InPtPdTi (space group F-43m, No. 216) by DFT-r2SCAN => formation energy -0.72 eV/atom